DFT results

Crystal	Space group	System	measured	Method	Calculated bandgap energy [eV]
PtIn2	Fm-3m	-	-	HSE03+SOC	0.00
rhombohedral InGaZnO4	R3m	-	InGaZnO4 (R-3m): band gap 3.5 eV (single crystal)	DD-r2SCANH+SOC	4.01
cubic CaMgGa2	Fm-3m	-	-	MS2	0.00
scrutinyite (PbO2)	-	+0.5% axial strain in the [100] direction	unstrained PbO2 (β, P42/mnm): optical gap 1.7 eV	DFT (PBEsol)	0.00
hexagonal CaVB4	P6/mmm	-	-	hybrid DFT (HSE06)	0.00
Hg2Zn3S2Te3	Imm2	+2% uniaxial strain along [100], other dimensions held	-	hybrid DFT (HSE06)	0.75
tetragonal V5RuSi2	P-4m2	-	-	WC	0.00
orthorhombic LaRuC2	Cmcm	-	-	DFT (r2SCAN)	0.00
hexagonal ZnTi5	P-6m2	-	-	r2SCAN-L	0.00
cubic CuGaC4N4	P-43m	-	-	PBEsol+DMFT	5.43
trigonal TiMo5Al2C4	P3m1	fixed TiNb5Al2C4 cell	-	hybrid DFT (HSE06)	0.00
rhombohedral Sc4In3N7	R3m	-	-	HSE12s	2.00
monoclinic Sr2ZnO2Br2	C2/m	-	-	optB86b-vdW	3.64
monoclinic Rb2H2S	C2/c	fixed K2H2S cell	-	evGW0@r2SCAN	5.80
monoclinic PB3O6	C2	-	-	DFT-LDA	4.65
cubic SnTaF6	Fm-3m	fixed FeTaF6 cell	-	mBEEF	0.00
rhombohedral La2Rh	R-3m	-1.6% (0001) biaxial strain	-	MS2	0.00
monoclinic AuNO2F6	P2/m	under an applied pressure of 0.5 GPa	-	DFT-LDA	1.87
monoclinic ScSbO4	P2_1/c	-	-	evGW0@r2SCAN	4.68
tetragonal Y4Au3Li	P4/mmm	-	-	LDA+SOC	0.00
MgTaRh2	P4/mmm	-	-	DFT (r2SCAN)	0.00
orthorhombic TiO2	Pmn2_1	fixed HfO2 cell	unstrained TiO2 (phase not stated): band gap 3.2 eV (pure)	RS-DDH	3.17
tetragonal Ir2AgAuSn8	I4/mmm	[001]–[100] shear strain: +6.75%	-	rMS-RPBEl	0.00
InGa3Al3N7	R3m	-	-	DFT-LDA	1.00